Calculated properties

Ag2CdGeTe3Se (Cm) (gap: G0W0, wavelength: 248, period: 100, width: 30, height: 150) was studied in r2SCAN+rVV10 with the gap of G0W0 from r2SCAN, with independent particles, where its film's refractive index n at 248 nm equals 2.42 and its film's extinction coefficient k at 248 nm equals 1.81.